Q: What does DFT (PBEsol) give for rutile TiO2 with 1 Ba for Ti and 1 O vacancy in 16 formula units (lowest arrangement found, stress-free, space group P1, the ideal rutile cell's axes a ≤ b, single domain at 0 K and fixed strain) (remark: the same calculation in r2SCAN+rVV10 missed its lab check; the rutile cell is partly reconstructed; the rutile cell can't hold a distortion that may lower it; the cell is polar, so this may be a frozen ferroelectric's response; undoped rutile TiO2 comes out much too soft)?
A: The mean static permittivity is 67.3, the static permittivity along a is 53.5, the static permittivity along b is 66.0 and the static permittivity along c is 82.3.

Q: What does r²SCAN-D4//ωB97X-D3(BJ) give for the gas-phase dissociation TeH(OMe) → Te(OMe) + H (remark: not checked against measurements)?
A: The bond dissociation energy at 0 K is 2.55 eV.

Task: estimate the optB88-vdW//rev-vdW-DF2 result for O atom adsorbed on Mo(110) at a (CH₃)₃CN precoverage of 1.7 nm⁻² (1.75 nm² surface supercell) (remark: the same calculation in rev-vdW-DF2 missed its lab check on clean surfaces; the clean surface's cell may differ in width).
Answer: change in adsorption energy from the clean surface (positive if weaker) -0.07 eV

Q: What does hybrid DFT (HSE06) give for near-interfacial V_O defect with one N atom added, a-HfO₂ on a-In₂O₃ (d_int = 6.5 Å (in a-In₂O₃, from interface #1)) (remark: one site in one model; this method missed its lab check)?
A: The isotropic N-14 hyperfine coupling of the atom with the most spin (charge state +4) is 41.8 MHz.

Task: estimate the DFT (r2SCAN) result for the Σ9 (221)[1-10] symmetric tilt grain boundary in bcc Ta (remark: not checked against measurements; may depend on the cell's size).
Answer: work of separation to the crystal's plain, relaxed faces 4.41 J/m²

Task: estimate the r²SCAN+rVV10 result for the etch step (*C)3SiH + HCl(g) → (*C)2SiHCl + *CH (HCl breaking the Si-C back bond) on 4H-SiC(0001), with one H on each top Si atom (0.98 nm² cell) (remark: on the hexagonally stacked one of this polytype's two terraces).
Answer: Si-Cl distance at the transition state (a bond that the reaction forms) 2.54 Å, C-H distance at the transition state (a bond that the reaction forms) 1.32 Å, Cl-H distance at the transition state (a bond that the reaction breaks) 1.65 Å, Si-C distance at the transition state (a bond that the reaction breaks) 2.17 Å and lower bound on the transition state's imaginary frequency 721 cm-1

Task: estimate the r²SCAN-D4//ωB97X-D3(BJ) result for the gas-phase dissociative ionization e⁻ + ZnH(iPr) → Zn(iPr) + H⁺ + 2 e⁻ (remark: not checked against measurements).
Answer: thermochemical threshold energy at 0 K 16.75 eV

Q: What does HSE06 on r²SCAN+rVV10 geometries give for a vdW heterobilayer (top layer SnS₂, bottom layer GaS, parallel orientation, AbbA CaB stacking) (stacking order: bottom → top, anions: uppercase, in-plane lattices: strained to match) (remark: not checked against measurements)?
A: The calculated band gap is 1.75 eV.

Q: What does PBEsol + Landauer transport give for the (1 2 1) antiphase domain boundary with translation vector 1/2[1 1̄ 1] in NiAl with the CsCl structure (remark: the same calculation in r2SCAN missed its lab check on pure metals' clean boundaries)?
A: The specific resistance is 0.186 fΩ m², the mean electron reflection probability is 16.3 % and the Landauer conductance per area is 0.8788 ×10¹⁵ S/m².

Q: What does DFT (PBEsol) give for a 2-atom cluster of copper on an α-cristobalite SiO₂(101) slab terminated with 4.9 single silanols nm⁻² (most stable configuration found, no reaction with the surface) (remark: the same calculation in r2SCAN+rVV10 missed its lab check)?
A: The binding energy per atom against isolated adatoms (positive if bound) is 1.25 eV, the energy to detach one atom as an isolated adatom is 2.51 eV, the energy per atom relative to the bulk metal is 2.22 eV and the binding energy per atom against free atoms (positive if bound) is 1.86 eV.

Task: estimate the r²SCAN with semicore states result for a Zn atom (bonded to 4 O at 1.87 to 2.07 Å) in amorphous Ga-Zn mixed oxide with a molar Ga-to-Zn ratio of 1:1 (pristine, quenched model 2) (remark: such values missed their lab check; a learned potential made the glass).
Answer: quadrupole coupling C_Q of ⁶⁷Zn -24.0 MHz

Task: estimate the harmonic transition-state theory on r²SCAN+rVV10//rev-vdW-DF2 result for the elementary step Al(C₂H₅)₃Cl* → Al(C₂H₅)₂Cl* + C₂H₅* on RhAl(110) with mixed Al/Rh termination (remark: the same calculation in rev-vdW-DF2 missed its lab check on barriers).
Answer: log10 of the forward rate constant in s⁻¹ (200 °C) 10.0, log10 of the forward rate constant in s⁻¹ (300 °C) 10.4, log10 of the forward rate constant in s⁻¹ (400 °C) 10.7 and log10 of the backward rate constant in s⁻¹ (300 °C, per site at unit coverages) 3.1

Task: estimate the CCSD(T)//ωB97X-D3(BJ) result for the gas-phase dissociative ionization e⁻ + HfCp(OH) → Hf(OH)⁺ + Cp + 2 e⁻ (remark: not checked against measurements).
Answer: thermochemical threshold energy at 0 K 10.77 eV

Task: estimate the PBEsol (partly with r²SCAN force constants) + T-matrix and Boltzmann transport result for a substitutional As impurity at the O site (As_O) in beta-gallia (threefold-coordinated O site with two tetrahedral Ga neighbors, -1 charge state, As displaced off-site, free-carrier scattering neglected, defect concentration 1×10²⁰ cm⁻³) (remark: the same calculation in r2SCAN missed its lab check on dopants that give free carriers).
Answer: mean phonon-defect scattering rate from the mass change alone (1.5 THz) 0.37 ns⁻¹, mean phonon-defect scattering rate from the mass change alone (2 THz) 1.7 ns⁻¹, mean phonon-defect scattering rate from the mass change alone (3 THz) 27 ns⁻¹, mean phonon-defect scattering rate from the mass change alone (4 THz) 15 ns⁻¹ and mean phonon-defect scattering rate from the mass change alone (6 THz) 24 ns⁻¹

Task: estimate the B2GP-PLYP-D3(BJ)//ωB97X-D3(BJ) result for the gas-phase dissociative electron attachment e⁻ + TaPhF4 → TaF4 + Ph⁻ (remark: not checked against measurements).
Answer: thermochemical threshold energy at 0 K 2.62 eV

Q: What does rev-vdW-DF2 give for the reaction CH3NCH* → CH3N* + CH* on Al/Co-terminated CoAl(110) (remark: this method missed its lab check)?
A: The activation barrier from the adsorbed reactant is 1.09 eV.

Task: estimate the transition-state theory on optB88-vdW//r²SCAN+rVV10 result for the reaction Ru(dmpd)2 → C14H21Ru* + H* (by C-H scission; Ru(dmpd)2 = bis(2,4-dimethylpentadienyl)ruthenium) at a full inhibitor layer of butanethiol (bound by BuSH → C4H9S* + ½ H2; 5.7 per nm²), less one molecule per cell, on bare Ru(0001) (1.57 nm² cell, gas at 10 Pa) (remark: not checked against measurements; a product has no bond to the surface, and might desorb; an unconfirmed saddle; with estimated vibrations).
Answer: log10 of the reverse rate constant in s⁻¹ (250 °C) -4.7

Task: estimate the transition-state theory on r²SCAN+rVV10 result for the reaction TiI4 → TiI3* + I* on TiN(100) (clean surface) (surface cell area 1.16 nm², p = 10 Pa) (remark: this method missed its lab check on sticking probabilities; the product can fall back, so it assumes a further step that takes 1 s).
Answer: log10 of the net rate per site in s⁻¹, ignoring competing reactions (150 °C) -7.3, log10 of the net rate per site in s⁻¹, ignoring competing reactions (250 °C) -5.7, log10 of the net rate per site in s⁻¹, ignoring competing reactions (350 °C) -4.7 and log10 of the net rate per site in s⁻¹, ignoring competing reactions (450 °C) -3.9

Q: What does ωB97M-V//ωB97X-D3(BJ) give for the gas-phase dissociative ionization e⁻ + Ru(allyl)Br(CO)2 → RuBr(CO)2 + allyl⁺ + 2 e⁻ (remark: not checked against measurements)?
A: The thermochemical threshold energy at 0 K is 10.33 eV.

Q: What does DFT (r2SCAN) give for a Si dangling bond (backed by two N and one O) with As in place of the Si near the interface of SiO2 on Si3N4 (d_int = 0.7 Å (in a-Si₃N₄, from interface #2)) (remark: one site in one model; not checked against measurements)?
A: The passivation reaction energy (negative if exothermic) exchanging atoms with grey As and Si (Fermi level at mid-gap of amorphous Si3N4) is 1.19 eV.

Q: What does hybrid DFT (HSE06) give for C on Si's site near the interface of SiO2 on the polar faces of 4H-SiC (1.4 Å into the 4H-SiC from interface 2, the C face, (000-1), of 4H-SiC against SiO2, at a site bonded to 4 C) (remark: one site in one model)?
A: The net spin moment (charge state +2) is 0.00 μB, the length of the C atom's shortest bond, to C (charge state +2) is 1.283 Å and the intrinsic atomic orbital (IAO) charge of the C atom (charge state +2) is 0.02 e.

Q: What does HSE06-D3(BJ)//r²SCAN+rVV10 give for the reaction O-H* + HfCl4 → O-HfCl3* + HCl (first ligand exchange) on Ge(100)-(2×1), OH + H on every dimer, non-alternating (all OH on the same side of the dimer row) (surface cell area 1.28 nm²) (remark: r2SCAN+rVV10 missed its lab check on barriers)?
A: The activation barrier (from the adsorbed state) is 0.91 eV, the transition-state energy (relative to the separated reactants) is -0.86 eV, the reverse barrier (from the adsorbed products) is 0.08 eV and the overall barrier (largest rise from any state to a later one, desorption included) is 0.95 eV.

Task: estimate the r²SCAN+rVV10 result for the reaction RuO4 → RuO4* (between the inhibitors) at a full inhibitor layer of benzenethiol (bound by PhSH → C6H5S* + ½ H2; 5.4 per nm²), less one molecule per cell, on Cu(111) (clean surface) (1.48 nm² surface unit cell) (remark: not checked against measurements; the inhibitors move aside, over an unknown barrier).
Answer: reaction energy (from the separated reactants to the adsorbed products) -2.71 eV

Task: estimate the PBEsol on HSE06 geometries result for a H interstitial (Hᵢ) in ordered Hf₀.₅Zr₀.₅O₂ (Pc) (polar orthorhombic phase, Hf and Zr in alternate (001) planes, charge 0, spin 1/2, about C1 symmetry, nucleus: Zr with 7 O at 2.10 to 2.29 Å and 1 H at 2.56 Å, with the most spin) (remark: this charge is never the stable one).
Answer: net spin on the atom (in its Voronoi cell) 0.275 electrons

Q: What does r²SCAN-D4//ωB97X-D3(BJ) give for the gas-phase dissociative electron attachment e⁻ + SiCl2(SMe2) → SiCl(SMe2)⁻ + Cl (remark: not checked against measurements; a ground state's spin is unsure)?
A: The thermochemical threshold energy at 0 K is 3.51 eV.

Q: What does RPBE//rev-vdW-DF2 give for the surface reaction SiCl₃OCH(CH₂N(CH₃)₂)(CH₃)(ads) → dmap(ads) + SiCl₃(ads) on NiSi₂(111) (Si termination) (dmap: 1-dimethylamino-2-propoxide) (remark: not checked against measurements)?
A: The reaction energy (each species adsorbed separately) is -0.39 eV.

Q: What does ωB97M-V//ωB97X-D3(BJ) give for the gas-phase dissociative electron attachment e⁻ + Mn(MeCp)(CO) → Mn(MeCp)⁻ + CO (remark: not checked against measurements)?
A: The thermochemical threshold energy at 0 K is -0.08 eV.

Q: What does B2GP-PLYP-D3(BJ)//ωB97X-D3(BJ) give for gaseous HfMe(NMe2) (name: (dimethylamido)(methyl)hafnium) (remark: not checked against measurements; the spin-orbit correction may lower a closed shell slightly too much; more diffuse functions might bind the anion more)?
A: The adiabatic electron affinity is 0.12 eV.

Task: estimate the r²SCAN + T-matrix and Boltzmann transport result for a substitutional Ag impurity at the Ga site (Ag_Ga) in zinc-blende gallium monoarsenide (F4̄3m) (net charge -2 per defect, number density 1 x 10^20/cm^3, scattering by free charge carriers excluded) (remark: this method missed its lab check on dopants that give free carriers).
Answer: lattice thermal conductivity at 300 K (with only the defect's mass change) 37.6 W/(m K)

Q: What does LC-ωPBE-D3(BJ)/SMD//B3LYP-D4 give for H₃PO₄-induced splitting of Ga(OH)₂(H₂O)-PH₂ (GaP model cluster) at its Ga–P bond under aqueous conditions (3 additional explicit water molecules, 1 M etchant, pathway in which the metal first binds the incoming group) (remark: this method missed its lab check; the metal has fewer neighbors than in many solids, so may react far more easily than its film; the metal may hold too few waters; ωB97M-V's barriers on metals are below measured ones)?
A: The Gibbs energy barrier at 25 °C (largest rise from the reactants or any minimum reached first) is 58.1 kJ/mol and the log10 of the Eyring rate per bond in s⁻¹ (25 °C, 1 mol/L of etchant) is 2.6.

Task: estimate the PBE0-D3(BJ)//ωB97X-D3(BJ) result for I atom elimination from WOI upon gas-phase electron capture to leave the WO⁻ anion (remark: not checked against measurements; includes a large, rough spin-orbit shift).
Answer: thermochemical threshold energy at 0 K 2.31 eV

Task: estimate the r²SCAN+rVV10 result for the etch step (*N)2SiF2 + HF(g) + HF(g) → (*N)SiF3 + *NH + HF(g) (HF breaking the Si-N back bond, with a second HF as the proton's relay; once the site has reacted with 1 HF) on amorphous Si₃N₄ with 4.3 × 10¹⁴ F/cm² and 4.3 × 10¹⁴ NH/cm² (fourfold-coordinated Si, initially 1.58/1.58 Å from its F neighbors and 1.72/1.74 Å from its N neighbors, 1.72 Å bond dissociates, 1.16 nm² simulation cell) (remark: one patch of a glass that a learned potential made; one site of one small amorphous model; the saddle covers only part of the step; the surface is metastable, as it has a lower form).
Answer: lower bound on the transition state's imaginary frequency 297 cm-1